{"formula": "amorphous SiO2 surface bearing 4.1 OH groups per nm²", "case": "full inhibitor layer of HCOOH (bound by HCOOH + OH* → CHO2* + H2O), 1.45 nm² cell, 4.1 molecules per nm²", "xc": "ωB97M-V//r²SCAN+rVV10", "remark": "r2SCAN+rVV10 missed its lab check on layers' densities and losses; one patch of a glass that a learned potential made; the full layer is unfavourable at 200 °C and 100 Pa; the slab has a lower form", "mean energy of reaction per molecule [eV]": 0.22, "ΔE for re-adding the most weakly bound molecule to the layer [eV]": 0.31}
{"formula": "a-InGaZnO4", "case": "O atom (bonded to 1 In, 1 Ga and 2 Zn; to 1 Ga and 2 Zn without the defect; 3.61 Å from the defect) at interstitial H (charge -1; as a hydroxyl; nearest metals Ga at 2.3 Å, Ga at 2.5 Å, Zn at 2.8 Å, In at 2.9 Å and In at 3.0 Å)", "xc": "r2SCAN", "remark": "such values missed their lab check; a learned potential made the glass; it may ionize in a larger cell; metals trap two of the electrons, and in HSE06 such forms are almost never as stable as charge +1; includes a lasting rearrangement of the glass; the sign means little, as η is near 1", "¹⁷O C_Q [MHz]": 1.95, "EFG asymmetry parameter η": 0.92}
{"formula": "wurtzite-structure GaN containing 16.7 at.% magnesium and 8.33 at.% tantalum relative to total cations", "case": "stress-free, one quasi-random Ga36Mg8Ta4N48 cell, single domain", "xc": "LDA", "remark": "the same calculation in r2SCAN+rVV10 missed its lab check", "33 component of the piezoelectric strain tensor d [pm/V]": 5.1, "31 component of the piezoelectric strain tensor d [pm/V]": -2.2, "15 component of the piezoelectric strain tensor d [pm/V]": -3.6, "effective d33,f of a film clamped by its substrate, along c [pm/V]": 3.60}
{"formula": "pristine Pt(111)", "case": "MoCl5 adsorbed on a full inhibitor layer of ethanol (bound by EtOH → C2H5O* + ½ H2; 4.2 per nm²), less one molecule per cell,, 1.67 nm² cell, gas at 10 Pa", "xc": "transition-state theory on r²SCAN+rVV10", "remark": "not checked against measurements; with estimated vibrations", "lg θeq for molecular adsorption at 400 °C, with no reactions considered": -0.8}
{"formula": "oxygen vacancy (V_O) close to the interface between amorphous SiO2 and amorphous InGaZnO4 (model 2)", "case": "1.2 Å into the amorphous InGaZnO4 from interface 1, at a site bonded to 1 In + 2 Zn", "xc": "HSE06", "remark": "one site in one model; one charge is only metastable; the glass itself may hold the carrier; the defect moves or rebonds away from this site; a nearby site is lower; not converged with the cell's size; a lower structure may be missing; this method missed its lab check", "(+2/0) charge transition level above the VBM of amorphous InGaZnO4 [eV]": 2.88, "energy from the +2/0 transition level up to the amorphous InGaZnO4 CBM [eV]": -0.26, "(+2/0) charge transition level above the VBM of amorphous SiO2 [eV]": 4.35, "energy from the +2/0 transition level up to the amorphous SiO2 CBM [eV]": 3.13}
{"formula": "β-Si3N4(0001) with 6.0 NH2 and 6.0 NH per nm²", "case": "band of the scissor of NH2 bonded to Si (6 modes per cell) at the reacting site before the step N-MoF5* + N2H4 → N-MoF4(NHNH2)* + HF (earlier: MoF6 binds at N-H and loses F as HF; one surface proton had also moved), 1.5 nm² cell", "xc": "rev-vdW-DF2", "remark": "not checked against measurements", "IIR per cell (E ⊥ surface) [km/mol]": 140}
{"formula": "bare Cu(111) surface", "case": "Si atom (in C3H7Cl2Si; bonded to C and 2 Cl, and to 2 Cu of the surface) of reacted Si(nPr)Cl3 (split into C3H7Cl2Si (on Cu) and Cl (on Cu)), coverage 1.14 per nm²", "xc": "PBEsol ΔSCF on r²SCAN+rVV10 geometries", "remark": "not checked against measurements; other products may be lower", "core-level Si 2p3/2 binding-energy shift (relative to Si bonded to C and 3 Cl in gaseous Si(nPr)Cl3, after adding the adsorbate-free surface's work function) [eV]": -2.94}
{"formula": "Si(100)-(2×1) passivated with one H per dimer atom (two per dimer)", "case": "etch step (*Si)2SiCl2 + Cl2(g) → (*Si)SiCl3 + *SiCl (Cl2 breaking the Si-Si back bond; once the site has reacted with 1 HCl), 1.18 nm² cell", "xc": "rev-vdW-DF2//r²SCAN+rVV10", "remark": "not checked against measurements", "adsorption energy before reaction (negative if bound) [eV]": -0.26, "energy of reaction, separated reactants to product [eV]": -2.00, "energy change of reaction from isolated reactants to product, best site found [eV]": -2.31}
{"formula": "monoclinic Zn13Co", "sg": "#12", "xc": "RPBE//rev-vdW-DF2", "remark": "not checked against measurements", "harmonic formation free energy at 200 °C [eV per atom]": -0.037, "harmonic formation free energy at 300 °C [eV per atom]": -0.035, "harmonic formation free energy at 400 °C [eV per atom]": -0.033}
{"formula": "aqueous cleavage of the Ge-O bond of Ge(GeH3)3-OGeH3 (a cluster model of germanium's native oxide) by OH⁻", "case": "3 further explicit waters, etchant at 1 mol/L, associative path", "xc": "ωB97M-V/SMD//B3LYP-D4", "remark": "this method missed its lab check; no saddle was found, so a constrained structure stands in for it", "relative free energy of TS2 at 25 °C (Ge-O cleavage, separated reactants taken as zero) [kJ mol⁻¹]": 34.8}
{"formula": "P42/nmc-phase HfO2 whose cation sites are 3.12% Sr and whose O sites are 1.56% vacant, the vacancies compensating the dopant", "case": "stress-free, one quasi-random Hf31SrO63 cell", "xc": "r²SCAN+rVV10", "remark": "this method missed its lab check; the tetragonal cell is distorted, and is tetragonal only on average", "total energy difference with respect to the polar Pca2_1 polymorph [meV per formula unit]": 44.7}
{"formula": "wurtzite GaN doped with 33.3% Gd on the cation sites", "case": "(0001) film at -2% biaxial strain, one quasi-random Ga32Gd16N48 cell, single domain", "xc": "PBEsol", "remark": "not checked against measurements", "elastic constant C11 [GPa]": 218, "elastic constant C12 [GPa]": 121, "elastic constant C13 [GPa]": 118, "elastic constant C33 [GPa]": 239, "elastic constant C44 [GPa]": 42}
{"formula": "the sublimation Ga2Br6(s) → Ga2Br6(g)", "case": "molecular crystal, space group P21/c, 2 formula units per primitive cell", "xc": "rev-vdW-DF2", "remark": "this method missed its lab check on differences between like compounds; probably too high, as the crystal has no thermal expansion or disorder; a very soft mode may overstate the entropy and pressure", "entropy change on sublimation at 298 K and 1 bar [J/(mol K)]": 206}
{"formula": "3-atom Mo cluster on Mo(110), with half a layer of O in threefold hollows (2×1)", "case": "lowest form found, including any reaction with the surface", "xc": "r²SCAN+rVV10", "remark": "it reacts with the surface, and a lower structure may well be missing", "d_min(Mo-Mo) in the cluster [Å]": 2.66, "closest contact with a surface O atom [Å]": 1.98, "sum of the Bader charges of the cluster atoms [e]": 2.08, "cluster net spin magnetic moment from Hirshfeld analysis [μB]": 0.0, "adhesion energy of the cluster to the support, without cluster relaxation energy (positive = attractive) [eV]": 12.20}
{"formula": "trigonal In4Li5", "sg": "#164", "case": "r2SCAN structure", "xc": "PBEsol + Boltzmann transport with a constant mean free path", "remark": "the same calculation in r2SCAN missed its lab check", "295 K Hall concentration (unsigned, from the mean Hall coefficient) [×10²² cm⁻³]": 0.788, "Hall mobility μH at 295 K per nanometer of mean free path [cm2/V·s]": 3.35}
{"formula": "the reaction SiH3CH3* → CH3* + SiH3* on Si-terminated CoSi2(111)", "xc": "optB88-vdW//rev-vdW-DF2", "remark": "the same calculation in rev-vdW-DF2 missed its lab check", "forward barrier Ea,fwd, referenced to the adsorbed reactant [eV]": 1.80, "transition-state energy referenced to the vapor-phase reactant [eV]": 1.46}
{"formula": "reaction Sc(Cp)* → Sc* + (Cp)* on Sc/Si-terminated ScSi(010) (axes c < a < b)", "xc": "r²SCAN+rVV10//rev-vdW-DF2", "remark": "this method puts whole depositions too far uphill; the program warned about an electronic state", "ΔE of reaction with adsorbates at infinite separation [eV]": 1.03}
{"formula": "the reaction CHOH* → HCO* + H* on Mo/N-terminated β-Mo2N(001)", "xc": "harmonic transition-state theory on r²SCAN+rVV10//rev-vdW-DF2", "remark": "the same calculation in rev-vdW-DF2 missed its lab check on barriers; the program warned about an electronic state", "lg(k_fwd/s⁻¹) at 200 °C": 6.7, "lg(k_fwd/s⁻¹) at 300 °C": 7.8, "lg(k_fwd/s⁻¹) at 400 °C": 8.6}
{"formula": "symmetrical tilt grain boundary (30-35)[1-210] in hcp ruthenium", "xc": "RPBE", "remark": "the same calculation in r2SCAN missed its lab check", "grain boundary energy [J/m²]": 1.581}
{"formula": "hydroxylated α-Al2O3(0001), with 15.3 bridging OH per nm²", "case": "band of the O-H stretch of hydrogen-bonded OH bonded to two Al and Hf (the lower in wavenumber of 2 such; one mode per cell) at the reacting site after the step O-HfCl3* + H2O → O-HfCl2(OH)* + HCl (earlier: HfCl4 binds at O-H and loses Cl as HCl), 1.4 nm² cell", "xc": "rev-vdW-DF2", "remark": "the product may have lower forms", "bond length averaged over the stretching bonds [Å]": 1.000}
{"formula": "clean Ge(100)-p(2×2) with buckled dimers", "case": "etch step CHF3(g) → CHF2 (on 1 Ge) + F (on 1 Ge) (CHF3 breaking its C-F bond), 1.28 nm² cell", "xc": "RPBE//r²SCAN+rVV10", "remark": "not checked against measurements", "energy barrier from the adsorbed state [eV]": 1.21, "energy of the TS referenced to the separated reactants [eV]": 1.39, "activation energy of the reverse reaction [eV]": 2.13, "highest overall barrier between any state and a later state on the energy profile [eV]": 1.39}
{"formula": "reaction Rh(C2H4)2(Cp)* → Rh(cyclo[CCHCHCHCH])(C2H4)2* + H* on Al/Rh-terminated RhAl(110)", "xc": "RPBE//rev-vdW-DF2", "remark": "the reactant is unbound in this method, so this means little", "forward barrier Ea,fwd, referenced to the adsorbed reactant [eV]": 0.80}
{"formula": "AlMe2Cl adsorbed on Si0.5Ge0.5(100)-(2×1), with one Cl on each dimer atom", "case": "coverage 0.82 per nm², reacted: split into AlCH3Cl2 (with Cl from the surface, on Cl) and CH3 (on Si), 1 Al-C bond opened", "xc": "RPBE-D3//r²SCAN+rVV10", "remark": "not checked against measurements; one random arrangement of the alloy; counts from the monomer, though the vapour can be largely dimers; other products may be lower", "adsorption energy with surface reaction, referenced to the gas-phase molecule (exothermic negative) [eV]": -1.17}
{"formula": "Bi substituting for W in free-standing monolayer 2H-WSe2", "xc": "HSE06", "remark": "not checked against measurements", "formation energy when neutral (from solid Bi and bcc W) [eV]": 5.46}